Calculated properties

delafossite copper indium oxide (R$\bar{3}$m), -0.8% (11$\bar{2}$0) biaxial strain | PBEsol+D3 | energy relative to the unstrained structure: 1.419 meV per atom | average in-plane stress (σ$_{xx}$ + σ$_{yy}$)/2 (tensile > 0): -2.082 GPa
zinc-blende aluminum monophosphide (F$\bar{4}$3m), +3.6% axial strain along [110] at fixed cross-section | PET-OMat-S+D3(BJ) (machine-learned potential) | energy relative to the unstrained structure: 12.41 meV per atom | uniaxial stress (tension positive): 5.346 GPa
rock-salt titanium(III) nitride (Fm$\bar{3}$m), +1.5% (001) biaxial strain | GFN1-xTB (tight binding) | energy relative to the unstrained structure: 5.158 meV per atom | average in-plane stress (σ$_{xx}$ + σ$_{yy}$)/2 (tensile > 0): 5.457 GPa
Ce$_2$CdHgO$_6$ (R32), ε$_{biax}$ = +3.6% in the (11$\bar{2}$0) plane, all other strains zero | CHGNet 0.3.0+D3(BJ) (machine-learned potential) | energy relative to the unstrained structure: 26.82 meV per atom | average in-plane stress (σ$_{xx}$ + σ$_{yy}$)/2 (tensile > 0): 7.338 GPa
WMoB$_4$ (R$\bar{3}$m), +0.75% (10$\bar{1}$0) biaxial strain | PET-OMAD-S (machine-learned potential) | energy relative to the unstrained structure: 2.016 meV per atom | average in-plane stress (σ$_{xx}$ + σ$_{yy}$)/2 (tensile > 0): 4.809 GPa
FeCo4 (I4/mmm), -1% uniaxial strain along [100] | MEAM (force field) | energy relative to the unstrained structure: 0.863 meV per atom | uniaxial stress (tension positive): -2.364 GPa
HfPtS$_4$ (P2/m), -1.5% (100) biaxial strain | PET-MAD-S 1.6+D3(BJ) (machine-learned potential) | energy relative to the unstrained structure: 3.862 meV per atom | average in-plane stress (σ$_{xx}$ + σ$_{yy}$)/2 (tensile > 0): -2.012 GPa
CoAg$_2$Cu (P$\bar{6}$m2), ε$_{biax}$ = +1% in the (0001) plane, all other strains zero | EAM (force field) | energy relative to the unstrained structure: 2.766 meV per atom | average in-plane stress (σ$_{xx}$ + σ$_{yy}$)/2 (tensile > 0): 2.969 GPa
CdI2-type magnesium dibromide, ε$_{biax}$ = +1% in the (0001) plane, all other strains zero | PET-MAD-S 1.6+D3(BJ) (machine-learned potential) | energy relative to the unstrained structure: 1.304 meV per atom | average in-plane stress (σ$_{xx}$ + σ$_{yy}$)/2 (tensile > 0): 0.775 GPa
WMoS$_2$Te$_2$, nanosheet, in-plane ε$_{xx}$ = ε$_{yy}$ = +2.4% | PET-OMAD-S (machine-learned potential) | energy relative to the unstrained structure: 12.90 meV per atom | average in-plane stress (tensile positive): 2.607 N/m
zinc-blende gallium(III) antimonide (F$\bar{4}$3m), +3% axial strain along [111] at fixed cross-section | rev-vdW-DF2 | energy relative to the unstrained structure: 7.506 meV per atom | uniaxial stress (tension positive): 2.525 GPa
Mo$_2$S$_3$Te (P3m1), -0.5% uniaxial deformation along [11$\bar{2}$0] | LDA | energy relative to the unstrained structure: 0.309 meV per atom | uniaxial stress (tension positive): -1.062 GPa